Simulation summary

| Compound | Symmetry | System | Functional | Result |
|---|---|---|---|---|
| ordered Ba1.5Sr0.5PdO3 | C2 | - | r2SCAN | mass per unit volume 6.602 g/cm³; average nearest-neighbor distance ⟨d_NN⟩ 2.234 Å; lattice parameter a 5.557 Å; lattice constant b 13.20 Å; lattice parameter c 5.557 Å; conventional-cell β 94.03 degrees |
| Nb7C2N5 | Immm | +2% biaxial (010) strain at constant perpendicular cell length | SCAN+rVV10 | average DOS within approximately ±0.4 eV of the Fermi level 0.421 states/eV per atom |
| MgNa2SnS4 | I-4 | on the lattice of MgNa2SnSe4 | r2SCAN | C13 12.64 GPa; C33 16.65 GPa; C44 17.07 GPa; Voigt-Reuss-Hill Poisson ratio ν_VRH 0.216; longitudinal wave speed c_L in a polycrystal 3.724 km s⁻¹; polycrystalline transverse sound velocity 2.242 km s⁻¹ |
| C6H11NO2 | Pna21 | pressurized to 4 GPa | r2SCAN | hole effective mass (harmonic mean over directions) 1.722 m0 |
| Pt3S2Se2Te2 | P3m1 | under uniaxial strain of +3% in the [11-20] direction, other dimensions fixed | rev-vdW-DF2 | total energy per atom referenced to zero strain 9.420 meV per atom; stress along the uniaxial loading direction (positive for tension) 4.725 GPa |
| coronene (C24H12) | - | pressurized to 2 GPa | r2SCAN+D3(BJ) | (V − V_0)/V_0 -10.10 % |
| PdPtSb4 | P4/mmm | - | PET-OMat-S (machine-learned potential) | shear modulus (VRH average) 15.68 GPa; Young's modulus E in the Hill approximation 44.71 GPa; C11 123.2 GPa; C12 99.42 GPa; C13 80.52 GPa; C33 139.0 GPa |
| IrAg6 | I4/mmm | - | PBEsol | lowest zone-centre optic mode frequency (negative when imaginary) 43.91 1/cm |